Simulation summary

rev-vdW-DF2 run on C6H6/W(110) finished: shortest bond from adsorbate C to surface W = 2.20 Å, longest C-C bond length within the adsorbate = 1.47 Å